Simulation summary

SiO2 (amorphous, dried, strained and exposed Si, free OH: 1.4/nm²), surface O atom (bonded to O and Si; 0.7 Å below the adsorbate-free surface's top heavy atom; one of 2 alike) beside reacted F2 (split into 2 × F (on Si)), coverage 0.69 per nm² | PBEsol ΔSCF on r2SCAN+rVV10 geometries (remark: its lab check passed, but had no case like this; one small patch, and a learned potential made the glass; the surface is metastable, as it has a lower form; other products may be lower; less sure, as electrons probably drifted into a level that the hole pulls down) | O 1s binding energy (referenced to the vacuum level of the adsorbate-free surface, calibrated to one measured line) 539.40 eV | O 1s binding energy shift relative to the substrate peak 1.23 eV